Simulation summary

BaSr2Au6 (P6/mmm) was studied in GGA-PBEsol, where its elastic constant C44 equals 23.41 GPa, its Poisson's ratio (Hill average) equals 0.344, its longitudinal speed of sound in a polycrystal equals 2.792 km/s, its transverse speed of sound in a polycrystal equals 1.360 km/s and its elastic Debye temperature equals 154.9 K.
Within r²SCAN, a neutral Cr monovacancy (site 1 of 2) in Nb5Cr4Al (P4/mmm) (40 atoms per supercell) is found to have a density of states within about 0.4 eV of the Fermi level of 0.888 states/eV per atom.
Within r²SCAN, a neutral O interstitial in TaZn7 (Fm-3m) (32 atoms per supercell) is found to have a density of states within about 0.4 eV of the Fermi level of 0.327 states/eV per atom.
The (10-11) facet of Rh3Sn4 (R-3m) (7.0 Å thick film) was studied in r²SCAN, where its density of states within about 0.2 eV of the Fermi level equals 0.557 states/eV per atom.
ordered HgSn0.5Ge0.5P2 (I-4) was studied in MACE-MPA-0+D3(BJ) (machine-learned potential), where its shear modulus (Hill average) equals 22.28 GPa, its Young's modulus (Hill average) equals 60.94 GPa, its elastic constant C11 equals 97.94 GPa, its elastic constant C12 equals 68.62 GPa, its elastic constant C13 equals 65.69 GPa and its elastic constant C33 equals 95.38 GPa.
Sr12Ag2MgIn (Cmmm) was studied in r²SCAN, where its volume equals 44.0 Å³ per atom.
Within HSE06, the (010) facet of Sr3Ir2Ga4 (C2/m) (6.7 Å thick film) is found to have a work function of 3.15 eV.
Within r²SCAN, the (010) facet of MoRuAl4 (Cmmm) (8.5 Å thick film) is found to have a work function of 3.87 eV.